First-principles data

Calculations on a Ge-vacancy complex (V_Si–Ge_Si) in diamond cubic Si in Fd-3m (charge -1, spin 3/2, about C3v symmetry, nucleus: Ge with 3 Si at 2.44 Å, part of the defect, 3.43 Å from the atom with the most spin) with PBEsol on HSE06 geometries (remark: the ground state is unsure) yield a Voronoi spin population of the atom of 0.242 electrons.

With PBEsol on HSE06 geometries, we obtain for N on O's site next to Si on In's site in bixbyite In2O3 in Ia-3 (charge +1, spin 1/2, on the In site with 6 O at a mean 2.19 Å, about C1 symmetry, nucleus: Si with 4 O at 1.68 to 1.69 Å, part of the defect, 2.82 Å from the atom with the most spin) (remark: this charge is never the stable one) a Voronoi spin population of the atom of -0.001 electrons.

Calculations on a vacancy of Zr in HfZrO4 in Pc (polar orthorhombic phase, Hf and Zr in alternate (001) planes, charge -1, spin 1/2, about C1 symmetry, nucleus: Hf with 7 O at 2.06 to 2.38 Å, 3.23 Å from the atom with the most spin) with PBEsol on HSE06 geometries (remark: the state is in doubt) yield a Voronoi spin population of the atom of -0.003 electrons.

Calculations on interstitial N in beta-Si3N4 in P63/m (charge -2, spin 1/2, about C1 symmetry, nucleus: Si with 5 N at 1.76 to 1.86 Å, 1.76 Å from the atom with the most spin) with PBEsol on HSE06 geometries (remark: this charge is never the stable one) yield a Voronoi spin population of the atom of -0.005 electrons.

Calculations on the O vacancy adjacent to a Mg dopant on a Hf site (V_O–Mg_Hf) in monoclinic HfO2 (charge +1, spin 1/2, on the O site with 3 Hf at a mean 2.08 Å, about C1 symmetry, nucleus: Hf with 7 O at 2.08 to 2.29 Å, 3.88 Å from the atom with the most spin) with r2SCAN on HSE06 geometries (remark: this charge is never the stable one) yield a Voronoi spin population of the atom of -0.002 electrons.

Calculations on W on Si's site in 4H-SiC in P63mc (4H polytype, charge +1, spin 1/2, on the quasi-cubic site of Si, about Cs symmetry, nucleus: Si with 4 C at 1.87 to 1.90 Å, 3.14 Å from the atom with the most spin, mean of 2 alike) with DD-PBE0 on HSE06 geometries yield a Voronoi spin population of the atom of 0.009 electrons.

Calculations on a gallium–arsenic divacancy (V_Ga–V_As) in zincblende GaAs (charge +1, spin 1/2, about Cs symmetry, nucleus: Ga with 4 As at 2.44 to 2.50 Å, 5.91 Å from the atom with the most spin, mean of 2 alike) with r2SCAN on HSE06 geometries (remark: sensitive to the k-mesh) yield a Voronoi spin population of the atom of 0.022 electrons.

With r2SCAN on HSE06 geometries, we obtain for interstitial C next to interstitial H in C in Fd-3m (charge 0, spin 1/2, about Cs symmetry, nucleus: C with 4 C at 1.42 to 1.61 Å, 1.42 Å from the atom with the most spin) a Voronoi spin population of the atom of -0.008 electrons.